First-principles data

Q: What does harmonic transition-state theory on r2SCAN+rVV10//rev-vdW-DF2 give for HCOOH* → CHOH* + O* on Ru(10-15) at a p-cymene precoverage of 0.6 nm⁻² (1.69 nm² cell, cymene: p-cymene) (remark: the same calculation in rev-vdW-DF2 missed its lab check on clean surfaces' barriers; the barrier may be far too high, as the path may not begin at the reactant's lowest pose; the search may have missed a lower arrangement of the layer)?
A: The log10 of the backward rate constant in s⁻¹ (300 °C, per site at unit coverages) is -0.8.

Q: What does harmonic transition-state theory on r2SCAN+rVV10//rev-vdW-DF2 give for the reaction Si3H8* → SiH3SiH2SiH2* + H* on Ni/Si-terminated NiSi(111) precovered with 2.6 PF3 per nm² (1.16 nm² cell) (remark: the same calculation in rev-vdW-DF2 missed its lab check on clean surfaces' barriers)?
A: The log10 of the backward rate constant in s⁻¹ (300 °C, per site at unit coverages) is -0.6.

Q: What does harmonic transition-state theory on rev-vdW-DF2 give for the reaction AlHI2* → AlI2* + H* on Al-terminated NiAl(100) (remark: this method missed its lab check on barriers; an adsorbate has partly split)?
A: The log10 of the backward rate constant in s⁻¹ (300 °C, per site at unit coverages) is 8.2.

Task: estimate the harmonic transition-state theory on r2SCAN+rVV10//rev-vdW-DF2 result for the reaction Rh(CH3C(O)CHC(CH2)O)(cod)* → Rh(cod)* + CH3C(O)CHC(CH2)O* on Rh(100) (cod: 1,5-cyclooctadiene) (remark: the same calculation in rev-vdW-DF2 missed its lab check on barriers; the saddle has no imaginary mode on a rigid slab; the barrier may be too low, as DFT didn't follow the whole path).
Answer: log10 of the backward rate constant in s⁻¹ (300 °C, per site at unit coverages) 6.3